Simulation summary

When Ac2FeAlO6 (R-3) (ion: H, by: interstitial, directions: 3) is calculated with a search for hops corrected in HSE06 (with a learned potential, which alone relaxed some or all structures), the 3D migration barrier of interstitial H (HSE06) is 0.36 eV.
We ran HSE06 (on a learned potential's structures, which DFT didn't relax again where its forces were small, with any size correction from that potential's own relaxations, and in HSE06's lattice) on Ta4Sn3O16 (I-43m) (ion: H, by: interstitial, directions: 3) and found that its 3D migration barrier of interstitial H (HSE06) is 0.80 eV.